Simulation summary

crystal; symmetry; system; theory; remark; result
Pd3Cu2Au3; Amm2; -; PET-OMAD-S (machine-learned potential); -; formation enthalpy -0.1 eV/atom
BaMg2Au2; I4/mmm; neutral Au interstitial, 25-atom cell; r2SCAN-L; -; electronic DOS in a window of about ±0.4 eV centered on the Fermi energy 0.502 states/eV per atom
Ti4Ni3; R-3; Mn(Ti) defect (site 1 of 3), substitution level 1/16; r²SCAN; -; "lattice constant a 11.19 Å; c-axis lattice parameter 5.236 Å; avg. dopant–NN distance (14 neighbors) 2.716 Å; change in average atomic volume -1.663 %"
Bi3SbS3Te3; Cm; neutral Cu interstitial, 30-atom cell; r2SCAN+D3(BJ); -; largest displacement magnitude among host-lattice atoms 0.164 Å
Y2O2BrI; P4mm; Te substituting for Br, 1 in 4; HSE06+D3(BJ); -; energy of substitution 3.0 eV
Cd5HgSe6; P31m; Au(Cd) defect (site 2 of 2), substitution level 1/15; GGA-PBEsol; doubtful; "total spin magnetic moment of the cell 0.264 μ_B; maximum atom-resolved spin moment 0.051 μ_B"
LiBa2RuO6; Fm-3m; (110) surface plane, 11.3 Å thick film; optB88-vdW; -; net magnetization 0.1 Bohr magnetons per atom
ZrNi2Ga; -; slab cut parallel to the (110) plane, ca. 8 Å thick, outermost gallium exchanged for indium; MVS; -; computed band gap Eg 0.0 eV
CaMg5Cu2; Immm; (100) surface plane, 10.2 Å thick film; HSE12s; -; WF 3.5 eV
Cu3Sn; P6_3/mmc; Nb(Sn) defect, substitution level 1/6; r²SCAN; doubtful; energy of substitution 1.3 eV
ZrNi4P2; P4_2/mnm; (001) surface plane, 8.9 Å thick film; r2SCAN+rVV10; -; electronic DOS in a window of about ±0.2 eV centered on the Fermi energy 0.727 states/eV per atom
Zr2CuZn6; -; (0001) film, about 11 Å thick (on the ordered crystal's own axes), with Mg for the outermost Zn; HSE; -; electronic DOS in a window of about ±0.2 eV centered on the Fermi energy 0.616 states/eV per atom
CsRb2IrO4; I-4m2; Vac(O) (q = 0) defect, periodic cell with 32 atoms; HSE; -; "computed max. energy gap near EF 0.474 eV; computed highest occupied to lowest unoccupied eigenvalue gap 0.093 eV; maximum atom-resolved spin moment 1.608 μ_B"
Ru2CuAl3; -; slab cut parallel to the (010) plane, ~12 Å thick ({110} of the parent cubic lattice), outermost Ru replaced by W; HISS; -; electronic DOS in a window of about ±0.2 eV centered on the Fermi energy 0.275 states/eV per atom
Al6C3N2; R-3m; S substituting for C (6-fold site), 1 in 12; r²SCAN; doubtful; "total spin magnetic moment of the cell 0.444 μ_B; maximum atom-resolved spin moment 0.018 μ_B"
Ca3Cu3Zn8; C2/m; Ga(Zn) defect (5-fold site), substitution level 1/16; BEEF-vdW; doubtful: it includes the strain energy of another functional's geometry; energy of substitution -0.2 eV
YGa6AlN8; P-42m; Al(i) (q = 0) defect, 32-atom cell, chemical potentials of the pure elements; HSE; doubtful: it includes the strain energy of another functional's geometry; formation energy 4.0 eV
CrMn2Co; P4/mmm; neutral Mn-on-Co antisite, 32-atom cell, from the pure elements; MACE-MPA-0 (machine-learned potential); -; formation energy 0.5 eV
YRu2Ge2; I4/mmm; (100) surface plane, 6.3 Å thick film; GGA-PBEsol; -; WF 4.4 eV
SrY4Rh5; P4/mmm; -; MACE-MPA-0 (machine-learned potential); -; atomic volume 21 Å³ per atom
La2Co3Ir3Rh4; Imm2; -; optPBE-vdW; doubtful: it includes the strain energy of another functional's geometry; LaIr3Rh2–LaCo3Rh2 mixing energy (P6/mmm endmembers as reference) -8.463 meV atom⁻¹
GeBi2S2Te2; R3m; two-dimensional crystal, 1L nanosheet; r²SCAN; doubtful: it includes the strain energy of another functional's geometry; formation enthalpy -0.2 eV/atom
Cd7ZnS8; Imm2; Vac(S) (q = 0) defect (next to 5 Cd and 1 Zn), 32-atom cell, chemical potentials of the pure elements; GGA-PBEsol; -; formation energy 1.9 eV
Ti5ZnSb2; I4/mcm; -; OFR2; doubtful: it includes the strain energy of another functional's geometry; formation enthalpy -0.5 eV/atom